First-principles data

crystal & space group & case & theory & remark & result \\
\hline
W$_{3}$TaS$_{4}$Se$_{4}$ & Imm2 & - & r2SCAN+D3(BJ) & - & density of electronic states g(E) within roughly 0.4 eV on either side of the Fermi level 0.263 states/eV per atom \\
Mo$_{2}$TiZrS$_{8}$ & P-6m2 & - & MS-B86bl & - & density of electronic states g(E) within roughly 0.4 eV on either side of the Fermi level 0.267 states/eV per atom \\
PtCo$_{3}$N & P-4m2 & - & LDA & not the ground state & density of electronic states g(E) within roughly 0.4 eV on either side of the Fermi level 1.755 states/eV per atom; largest local spin magnetic moment μ$_{spin}$ 0.858 μB \\
Ge6Si5C3 & Cm & +2% uniaxial strain along [001], other dimensions held & r2SCAN & - & density of electronic states g(E) within roughly 0.4 eV on either side of the Fermi level 0.058 states/eV per atom; strain energy 4.042 meV per atom; applied uniaxial stress (σ > 0 for tension) 3.983 GPa \\
Ti$_{2}$Hf$_{3}$Se$_{7}$Te$_{3}$ & P3m1 & cell parameters taken from Hf$_{3}$Zr$_{2}$Se$_{7}$Te$_{3}$ & vdW-DF-C09 & - & density of electronic states g(E) within roughly 0.4 eV on either side of the Fermi level 0.382 states/eV per atom \\
Sn$_{3}$Mo$_{2}$S$_{6}$Se$_{4}$ & P3m1 & - & HSE06 & doubtful: the average over energy may be far from the value at the Fermi level itself, and can even change the other way & density of electronic states g(E) within roughly 0.4 eV on either side of the Fermi level 0.154 states/eV per atom \\
Sn$_{2}$Sr & C2/m & - & PBEsol & - & density of electronic states g(E) within roughly 0.4 eV on either side of the Fermi level 0.161 states/eV per atom; max. Γ phonon freq. (computed cell) 161.4 cm-1 \\
Ga$_{3}$La$_{5}$ & P6$_{3}$/mcm & - & r2SCAN+rVV10 & - & density of electronic states g(E) within roughly 0.4 eV on either side of the Fermi level 1.026 states/eV per atom \\
Nb4W2Si3Ge & Amm2 & - & PBEsol & - & density of electronic states g(E) within roughly 0.4 eV on either side of the Fermi level 0.600 states/eV per atom \\
Ga & R-3m & biaxial ε$_{∥}$ = -0.75%, (0001) plane & LDA & - & density of electronic states g(E) within roughly 0.4 eV on either side of the Fermi level 0.269 states/eV per atom \\
Pd2F5 & C2/c & - & BEEF-vdW & - & density of electronic states g(E) within roughly 0.4 eV on either side of the Fermi level 0.507 states/eV per atom \\
MnAgI$_{4}$ & C2 & - & r2SCAN & not the ground state & density of electronic states g(E) within roughly 0.4 eV on either side of the Fermi level 0.659 states/eV per atom; largest local spin magnetic moment μ$_{spin}$ 4.061 μB \\